DFT results

We ran r2SCAN on the (111) surface of CsCl-type MnZn (top layer a half-occupied layer of Zn, then Mn) and found that its μ_loc (topmost Mn atoms) is 4.03 μ_B.

When the (11-1) surface of YbTaO4 (P2/c) (ending in O over 2 O) is calculated with r2SCAN, the μ_loc (topmost Yb atoms) is 0.92 μ_B.

We ran r2SCAN on the (110) surface of cubic NpAl2 intermetallic (#227) (top layer a half-occupied layer of Al, then NpAl) and found that its μ_loc (topmost Np atoms) is 3.91 μ_B.

When the (001) surface of triclinic NiSb2F12 (#2) (top layer F, then F, F and Sb) is calculated with r2SCAN+U+rVV10, the μ_loc (topmost Ni atoms) is 1.77 μ_B.

We ran r2SCAN on the (110) surface of cubic antiperovskite Mn3AgN (top layer a half-occupied layer of MnAgN, then 2 Mn) and found that its μ_loc (topmost Mn atoms) is 3.69 μ_B.

We ran r2SCAN on the (110) surface of GdH2 (Fm-3m) (ending in GdH2 over GdH2) and found that its μ_loc (topmost Gd atoms) is 6.91 μ_B.

We ran r2SCAN on the (110) surface of orthorhombic lutetium copper oxide (Lu2Cu2O5) (#33) (top layer CuO, then a half-occupied layer of Lu, O and Lu) and found that its μ_loc (topmost Cu atoms) is 0.36 μ_B.

We ran r2SCAN on the (110) surface of cubic nickel nitride (Ni8N) (#225) (top layer a half-occupied layer of Ni, then Ni4N) and found that its μ_loc (topmost Ni atoms) is 0.91 μ_B.